| compound | symmetry | case | functional | result | experiment |
|---|---|---|---|---|---|
| rock-salt LiCl | Fm-3m | - | PBEsol | unit-cell edge length a 5.061 Å; mass density 2.172 g/cm³; average nearest-neighbour interatomic distance 2.530 Å; minimum first-shell coordination distance d_min of Cl 2.530 Å; distance from Cl to its farthest first-shell neighbor 2.530 Å | a = 5.13 Å (rock-salt (B1), 298 K), density = 2.073 g/cm³ (rock salt, 295 K, X-ray density) |
| Ge3SiO8 | P2/m | - | r2SCAN | unit-cell edge length a 4.354 Å; b-axis length 2.827 Å; unit-cell parameter c 8.727 Å; mass density 5.782 g/cm³; average nearest-neighbour interatomic distance 1.835 Å; β angle of the conventional unit cell 90.36 ° | - |
| Pb3HfZr2O9 | Cmmm | - | r2SCAN | unit-cell edge length a 5.863 Å; b-axis length 17.69 Å; unit-cell parameter c 4.134 Å; mass density 8.727 g/cm³; average nearest-neighbour interatomic distance 2.194 Å | - |
| HfZr2Nb2N5 | R3m | +1% uniaxial deformation along [0001] | r2SCAN | unit-cell edge length a 3.176 Å; unit-cell parameter c 39.34 Å; mass density 8.941 g/cm³; average nearest-neighbour interatomic distance 2.240 Å; minimum first-shell coordination distance d_min of Zr 2.258 Å; distance from Zr to its farthest first-shell neighbor 2.311 Å | - |
| GeSi2C2Sn | Imm2 | -0.5% uniaxial deformation along [010] | PBEsol | unit-cell edge length a 3.112 Å; b-axis length 11.35 Å; unit-cell parameter c 4.987 Å; mass density 5.121 g/cm³; average nearest-neighbour interatomic distance 2.040 Å; minimum first-shell coordination distance d_min of Ge 2.442 Å | - |
| Sn2BiBr | Amm2 | under 1.5 GPa pressure | rVV10 | unit-cell edge length a 3.597 Å; b-axis length 5.243 Å; unit-cell parameter c 13.04 Å; mass density 7.110 g/cm³; average nearest-neighbour interatomic distance 3.133 Å; mean distance between the Bi site and its first-shell neighbors 3.049 Å | - |
| Ba2ZrTiSe6 | Pmm2 | under 1.5 GPa pressure | PBE | unit-cell edge length a 5.140 Å; b-axis length 10.17 Å; unit-cell parameter c 5.210 Å; mass density 5.413 g/cm³; average nearest-neighbour interatomic distance 2.712 Å; minimum first-shell coordination distance d_min of Zr 2.538 Å | - |
| bismuth scandium oxide | R3c | under 5 GPa pressure | PBEsol | unit-cell edge length a 5.664 Å; unit-cell parameter c 13.95 Å; mass density 7.761 g/cm³; average nearest-neighbour interatomic distance 2.093 Å; minimum pair distance r_min around Bi sites 2.324 Å | - |